Simulation summary

With HSE06 on r2SCAN geometries, we obtain for an O atom (bonded to 1 Ga and 2 Zn at 1.84 to 1.98 Å) in amorphous indium gallium zinc oxide with an atomic ratio of In:Ga:Zn = 5:1:6 (defect-free, quenched sample 6) (remark: such values missed their lab check; a learned potential made the glass) a ¹⁷O QCC (C_Q) of 5.29 MHz.